First-principles data

r²SCAN on HSE06 geometries gives the vacancy-Ga pair (V_Zn–Ga_Zn) in wurtzite ZnO (charge 0, spin 1/2, about C1 symmetry, nucleus: Zn with 4 O at 1.93 to 2.00 Å, 2.0 Å from the atom with the most spin) a ⁶⁷Zn electric quadrupole coupling e²qQ/h of 13.5 MHz and a Voronoi spin population of the atom of 0.010 electrons.